SnSiC2 in P63mc by B3LYP -> calculated E_g (direct) 3.863 eV
In2GaAlO6 in P-6m2, +1% biaxial strain in the (0001) plane by PBE -> calculated bandgap 1.8 eV